| Compound | Symmetry | Theory | Result |
|---|---|---|---|
| monoclinic Li2CuHgF8 | C2/m | r2SCAN meta-GGA | energy above hull 53 meV/atom; cohesive energy 3.22 eV/atom; density 5.07 g/cm³; formation energy with spin-orbit coupling -2.014 eV/atom |
| orthorhombic LaAsSe | Pnma | r2SCAN+rVV10 | mean Bader basin volume (La) 20.9 Å³; mean Bader basin volume (As) 25.6 Å³; mean Bader basin volume (Se) 29.9 Å³ |
| hexagonal Mg3IrAl3Si2 | P-62m | r2SCAN meta-GGA | field gradient Vzz (Mg) -0.92 ×10²¹ V/m²; field gradient's asymmetry (Mg) 0.23; quadrupole coupling size (Mg) 4.43 MHz; highest NQR line (Mg) 1.32 MHz; field gradient Vzz (Al) 1.36 ×10²¹ V/m²; field gradient's asymmetry (Al) 0.43 |
| cubic Cu3Ga | Pm-3m | r2SCAN meta-GGA | plasma frequency 9.16 eV; rms Fermi velocity 11.9 ×10⁵ m/s; resistivity times mean free path 7.06 ×10⁻¹⁶ Ω m² |